formula & case & functional & remark & result \\
\hline
Si dangling bond (backed by two Si and one O) with Al in place of the Si near the interface of HfO2/SiO2 on Si(001) & depth 0.5 Å in the Si, lower (001) face against SiO2, interface 4 & r2SCAN & one site in one model; one charge is only metastable; the same calculation in HSE06 missed its lab check & transition level above valence band of Si (0/-1) 1.23 eV \\
interstitial H atom near the interface of a SiO2 layer on Si(111) & 0.1 Å deep in the amorphous SiO2 measured from interface #1, number of Si bonds 2 for charge +1 e and 1 for charge -1 e & TASK & one site in one model; the same calculation in HSE06 missed its lab check & transition level above valence band of Si (+1/-1) 0.46 eV \\